Crystal; Symmetry; System; Method; Remark; Result
Pt₃IrPr₂; #212; -; DFT-r2SCAN; -; cell volume per atom 19.4 Å^3/atom
Be₂Zn₃O₅; #33; -; r2SCAN+rVV10; -; formation enthalpy -2.18 eV per atom
Ti₄B₂N; #12; -; DFT-r2SCAN; -; formation enthalpy -1.12 eV per atom
WBO₄; #38; -; r2SCAN+U; -; K_0 189 GPa
Ti₂GaSbO₈; #13; -; r2SCANh; -; calculated electronic band gap 4.14 eV
zincblende CdS (100); #216; -; DFT-r2SCAN; -; surface energy γ 0.62 J/m^2
FeCuO₂; #33; -; a study of an altermagnet's splitting in HSE06 (with r2SCAN+U's k-mesh correction); from a coarse k-mesh; HSE06-calculated average altermagnetic (AM) splitting of opposite-spin bands 0.014 eV
K2NaCr3H12; C2/c; -; DFT-HSE06; -; calculated electronic band gap 3.16 eV
Nb₂InBaN₅; #19; -; DFT-r2SCAN; -; formation enthalpy -0.91 eV per atom
CoSbF₆; #2; -; r2SCAN+U+rVV10; -; cell volume per atom 13.2 Å^3/atom
TcRuFeO₆; #5; -; r2SCAN+U; -; "shear elastic modulus 94 GPa; modulus of elasticity 244 GPa"
CoVScB₆; #10; -; DFT-r2SCAN; -; calculated electronic band gap 0.00 eV
YMo4N5; Pca21; -; DFT-r2SCAN; -; cell volume per atom 12.1 Å^3/atom
Pd₃RuP₅; #7; -; r2SCAN+rVV10; -; "decomposition energy (negative if stable) 70 meV/atom; N(E_F) 0.22 per eV per atom"
Bi₄Ag₄Sr₃Ba (311); #12; -; r2SCAN+rVV10; -; vacuum work function 3.55 eV
Ca2MgZnAs2Cl2; P3m1; light: 450, lifetime: 1, gap: G0W0, bands: semilocal; AMSET (on r2SCAN's bands); -; "electron mobility in the cell 127.4 cm²/Vs; hole mobility (μ_h) of the cell's absorber 32.6 cm²/Vs"
BaFe2S4; I422; -; DFT-r2SCAN; -; "volumetric mass density 3.61 g cm⁻³; decomposition energy (negative if stable) -51 meV/atom; energy of cohesion 4.49 eV per atom"
GaFeB; #63; -; DFT-r2SCAN; the magnetic order is undecided; "site magnetic moment (max.) 2.03 μ_B; magnetisation μ_0M 0.65 T; absolute DOS spin polarization at E_F 33 %; energy change from FM to the most stable non-FM ordering 0.0 meV per magnetic atom"
KFeB3As; I4/mmm; -; DFT-r2SCAN; -; total magnetic moment per atom 0.00 μB/atom
SrLa2Cu3O7; Pbam; -; r2SCAN+U; -; cell volume per atom 12.8 Å^3/atom
Sn₃MoAs₆; #4; -; r2SCAN+rVV10; -; formation enthalpy -0.08 eV per atom
AuCu₂Ge; #65; -; DFT-r2SCAN; -; cell volume per atom 15.6 Å^3/atom
Be₂Cu₂O₅; #5; -; DFT-r2SCAN; -; calculated electronic band gap 0.00 eV
Hf₂TeBr₂; #194; -; DFT-r2SCAN; -; "volumetric mass density 8.54 g cm⁻³; decomposition energy (negative if stable) 89 meV/atom; energy of cohesion 4.59 eV per atom; N(E_F) 0.04 per eV per atom"
Mn₂AsTe; #187; -; DFT-r2SCAN; -; cell volume per atom 20.9 Å^3/atom
MoHf₂O₇; #4; -; r2SCAN+rVV10; -; total magnetic moment per atom 0.00 μB/atom
FeTlO₂; #167; -; r2SCAN+U; -; K_0 62 GPa
Mn₃Ca₂O₈; #12; -; r2SCAN+U; the magnetic order is undecided; total magnetic moment per atom 0.69 μB/atom
LiAlO2; I-42d; -; AFQMC on cohesion (against r2SCAN); -; AFQMC correction to the cohesive energy 0.03 eV per atom
HgZn3S4; Pmn21; -; DFT-r2SCAN; -; "volumetric mass density 5.19 g cm⁻³; decomposition energy (negative if stable) 16 meV/atom; energy of cohesion 2.87 eV per atom"
As₄Te₄ICl₃; #160; -; DFT-HSE06; -; calculated direct gap E_g^dir 1.67 eV
VSnO₃F; #4; -; r2SCAN+rVV10; -; cell volume per atom 11.4 Å^3/atom